Calculated properties

isolated Ta adatom on Au(111) / transition-state theory on r²SCAN+rVV10 (remark: this method missed its lab check on barriers; the adatom is metastable, as it's lower once it enters or rearranges the surface; the prefactor is assumed, and may be tenfold off) / Γex per path for adatom exchange with a surface atom at 25 °C: 8.9e+10 s⁻¹ / Γex per path for adatom exchange with a surface atom at 100 °C: 2.6e+11 s⁻¹
gas-phase ligand exchange between TaH2Br3 and SiH4 to form TaH3Br2 and SiH3Br / r²SCAN-D4//ωB97X-D3(BJ) (remark: not checked against measurements; the saddle lies below the separated products) / enthalpy of activation at 298 K (singlet pathway, from separated reactants): 80.2 kJ mol⁻¹
AlN (aluminum nitride), scandium on the aluminum site adjacent to yttrium on the aluminum site, ground-state structure at each charge state q / HSE (remark: not checked against measurements) / lowest principal elastic dipole moment at charge 0 (positive sign: defect expands the lattice): 17.9 eV / P2 (q = 0), elastic dipole tensor eigenvalue with P1 ≤ P2 ≤ P3 (positive for expansion): 29.5 eV / highest principal component of the elastic dipole tensor, P_max (charge state 0, positive for expansion of the host): 30.2 eV
the gas-phase protolysis Ni(CH2CHCH2)Cp + CH3CH(CH3)OH → Ni(CH3CH(CH3)O)Cp + CH3CHCH2 / PW6B95-D3(BJ)//ωB97X-D3(BJ) (remark: the same calculation in ωB97M-V missed its lab check on transition metals' reaction enthalpies) / reaction enthalpy ΔHr (298 K): 6.2 kJ mol⁻¹
isolated Ni adatom on Ir(100) / r²SCAN+rVV10 (remark: functionals disagree on its spin) / exchange-reaction energy with a surface atom: 0.782 eV
single Pd adatom at a close-packed step of fcc Co(100) / transition-state theory on RPBE (remark: the same calculation in r2SCAN+rVV10 missed its lab check on barriers) / periphery-diffusion hopping rate per path along the foot of the step at 25 °C: 4e+08 s⁻¹ / periphery-diffusion hopping rate per path along the foot of the step at 100 °C: 2.3e+09 s⁻¹ / periphery-diffusion hopping rate per path along the foot of the step at 250 °C: 1.7e+10 s⁻¹ / periphery-diffusion hopping rate per path along the foot of the step at 400 °C: 5.2e+10 s⁻¹
amorphous gallium zinc oxide with an atomic Ga:Zn ratio of 1:2, Zn atom (bonded to 4 O; 3.45 Å from the defect) at interstitial H (charge +1; as a hydroxyl; nearest metals Zn at 2.4 Å, Zn at 2.4 Å, Zn at 2.4 Å, Ga at 2.6 Å and Zn at 2.8 Å) / LAK on r²SCAN geometries (remark: such values missed their lab check; a learned potential made the glass; includes a lasting rearrangement of the glass; the sign means little, as η is near 1) / ⁶⁷Zn quadrupole coupling constant (C_Q): 11.1 MHz
crystalline AlAs (F-43m) containing 6.25 S_As impurities per hundred As sites (1.4×10²¹ cm⁻³), neutral impurities periodically arranged on sites of -43m symmetry, cell dimensions from r2SCAN for the undoped crystal / r²SCAN (remark: not checked against measurements) / mean NN distance dNN of S: 2.471 angstrom / displacement of the S atom from its ideal lattice site: 0.00 angstrom / mean NN distance dNN of the replaced atom (undoped host): 2.459 angstrom
clean rutile SnO2 (110) surface, ordered monolayer of the carboxylic acid C7H6O2 (R-COOH → RCOO* + H*, R = phenyl, H* on a surface anion), 4.66 molecules/nm², 2 per cell / r²SCAN+rVV10 on rev-vdW-DF2 geometries (remark: not checked against measurements; sensitive to the slab's thickness) / per-molecule reaction energy ΔEr (from the uncoated surface and gaseous reactant, ΔEr < 0 favorable): -2.56 eV
Si (silicon), substitutional germanium dopant adjacent to interstitial carbon, total spin moment of 0 μB in the 0 charge state and 1 μB in the -1 charge state / r²SCAN / configuration coordinate displacement ΔQ for the 0/-1 transition: 1.75 amu^½ Å / peak atomic displacement for the 0/-1 charge-state pair: 0.30 angstrom
near-interface V_Al, Si3N4 on the polar faces of Al0.25Ga0.75N, 5.8 Å into the Al0.25Ga0.75N from interface 1, the metal face, (0001), of Al0.25Ga0.75N against Si3N4, at a site bonded to 4 N, Fermi level at the VBM of Al0.25Ga0.75N, against fcc Al / HSE (remark: one site in one model; the defect moves or rebonds away from this site; a hybrid's energy for a metal is a doubtful reference; not checked against measurements) / E_f (q = +4): 6.34 eV / E_f (q = +3): 6.44 eV / E_f (q = +2): 7.62 eV / E_f (q = +1): 8.65 eV
BN (boron nitride) (No. 216), sulfur on the nitrogen site adjacent to sulfur on the nitrogen site, ground-state structure at each charge state q / DD-r²SCAN (remark: the pair may not be bound; not checked against measurements) / transition level ε(2+/0) measured from the VBM: 5.71 eV / pressure coefficient of ε(+2/0) − EV: 9 meV/GPa / linear pressure coefficient of E_CBM − ε(+2/0): -5 meV/GPa
*CNH → *CN + *H on NiAl(100) (Al-terminated) / optB88-vdW//rev-vdW-DF2 (remark: the same calculation in rev-vdW-DF2 missed its lab check) / ETS − EIS, with the adsorbed reactant as initial state: 1.59 eV
Sn–O bond cleavage in Sn(OH)F2-OSn(OH)3 (a cluster model of SnO2) by H2O2 in aqueous solution with the reagent's O–O bond left intact, 3 extra explicit H2O, [etchant] = 1 M, incoming ligand coordinates to the metal first / ωB97M-V/SMD//B3LYP-D4 (remark: this method missed its lab check; no saddle was found, so a constrained structure stands in for it; includes the metal's uptake of water; the metal may hold too few waters; forms with a further bridge, which can be much lower, were left out) / electronic energy of TS2 (Sn-O bond cleavage and H transfer) relative to the separated reactants: -144.5 kJ mol⁻¹
Ru (P63/mmc), S migration by the interstitial mechanism, in the fastest direction, within the (001) plane, under 1 bar each of H2S and H2, as if the solution stayed dilute and no compound formed / PBEsol + harmonic transition-state theory on rescaled r²SCAN geometries and vibrations (remark: not checked against measurements; the small cell strains the interstitial, raising its energy; the small cell strains the saddle, raising its energy) / log10 permeability in atoms/(m·s) at 100 °C: -48.7 / log10 permeability in atoms/(m·s) at 400 °C: -18.2 / log10 permeability in atoms/(m·s) at 800 °C: -4.0
zircon-type ZrSiO4, fluorine on the oxygen site adjacent to a zirconium vacancy, ground-state structure at each charge state q / DD-r²SCAN (remark: not checked against measurements) / lowest diagonal component of the elastic dipole tensor in its principal axes, for charge state -3 and a Fermi level at the valence band edge (positive if it swells the crystal): 9.9 eV / elastic dipole tensor, middle principal component, q = -3, EF at VBM, positive if the defect expands the lattice: 12.3 eV / largest principal elastic dipole component, q = -3, Fermi level referenced to and set at the VBM (positive sign for lattice dilation): 22.5 eV
a free-standing (-201) film of 4 cation layers cut from β (C2/m) Ga2O3, indexed on a 12.2 × 3.0 × 5.8 Å cell, bare / HSE06 on r²SCAN+rVV10 geometries (remark: not checked against measurements) / specific surface energy (mean of both faces): 0.96 J/m²
α-Al2O3 (0001) (hydroxylated, bridging OH: 15.3 nm⁻²), C atom (in a molecule with no bond to the surface; bonded to 2 H and 2 C; one of 2 alike) of intact adsorbed trimethyl(pyrrolidino)silane, surface coverage 0.73 nm⁻² / r²SCAN ΔSCF on r²SCAN+rVV10 geometries (remark: its lab check passed, but had no case like this) / C 1s binding energy (referenced to the vacuum level of the adsorbate-free surface, calibrated to one measured line): 289.50 eV
gaseous GaF3(NHMe2), name: (dimethylamine)trifluorogallium / binary-encounter-Bethe (BEB) theory on G0W0 levels//ωB97X-D3(BJ) (remark: not checked against measurements) / electron-impact ionisation rate coefficient for Maxwellian electrons at kT = 2 eV: 7.1e-17 m³/s / electron-impact ionisation rate coefficient for Maxwellian electrons at kT = 3 eV: 1e-15 m³/s / electron-impact ionisation rate coefficient for Maxwellian electrons at kT = 5 eV: 9.8e-15 m³/s / electron-impact ionisation rate coefficient for Maxwellian electrons at kT = 10 eV: 6.9e-14 m³/s
interstitial O in amorphous Ga-Zn-O with an Ga/Zn atomic ratio of 5/1, site where it relaxes to a peroxide ion in the 0 charge state, with one O coordinated to Ga at 1.92 and 2.02 Å and the other to Zn at 1.99 Å and Ga at 2.05 Å / DD-PBE0 (remark: a learned potential made the glass; not checked against measurements, and a related check on crystals missed; a single hole may be bound too weakly; one site in one model) / transition level ε(0/−) measured down from the CBM: 2.41 eV / transition level ε(−/2−) measured down from the CBM: 2.55 eV / transition level ε(0/−) measured from the VBM: 2.30 eV / transition level ε(−/2−) measured from the VBM: 2.16 eV
Br-doped wurtzite CdS (P6₃mc) with Br on 2.78% of the S sites (5.5×10²⁰ cm⁻³), neutral dopants in a periodic supercell, lattice constants fixed at the undoped r2SCAN+rVV10 values, without SOC / TASK on r²SCAN geometries (remark: not checked against measurements) / VBM shift upon doping, with host-core alignment: -0.022 eV / VBM spectral weight: 95 % / percentage contribution of bromine to the valence band maximum (VBM): 0.3 % / change in CBM energy due to doping, with the host atom cores as reference: -0.076 eV / band-unfolding weight of the CBM state: 99 % / CBM weight on Br: 0.7 %
isolated H atom on unsupported monolayer WSe2 (1H phase) with one upper-surface Se vacancy, deposited from below, where it comes to rest / HSE06-D3(BJ) on r²SCAN+rVV10 geometries / total spin magnetic moment: 1 μ_B / largest counter-aligned local moment, magnitude within its PAW sphere: 0.17 μ_B / largest per-atom magnetic moment, absolute size within its PAW sphere: 0.50 μ_B / calculated Eg at Γ (80-atom periodic sheet): 1.11 eV
BaSnO3 (Pm-3m), (100) surface, cubic perovskite structure, 16.5 Å slab, relaxed in the 1×1 cell, cut between atomic planes 2.07 Å apart, with Ba and O outermost on one side and Sn and O on the other, on the side cut with Ba and O outermost, for the outermost O atom / r²SCAN (remark: may depend on the slab's thickness) / z − z_bulk (z along the outward surface normal): -0.02 angstrom / magnitude of the lateral shift from the unrelaxed bulk position: 0.00 angstrom / Bader effective charge Q: -1.41 e / d_min(O-Sn): 2.037 angstrom
amorphous gallium zinc oxide with an atomic Ga:Zn ratio of 1:5, Zn atom (bonded to 4 O at 1.87 to 2.07 Å), quenched structure 6, no defects / LAK on r²SCAN geometries (remark: such values missed their lab check; a learned potential made the glass; the sign means little, as η is near 1) / ⁶⁷Zn quadrupole coupling constant (C_Q): -22.8 MHz